Calculated properties

- ordered LaIn0.5Ga0.5O3 in C2/m: rVV10 (remark: doubtful: it includes the strain energy of another functional's geometry) formation energy referenced to the Imma phases of LaInO3 and LaGaO3 11.10 meV atom⁻¹
- RbCdInCl6 in P312, (11-20) facet, 13.3-Å-thick slab: DFT (PBEsol) ionization energy 7.4 eV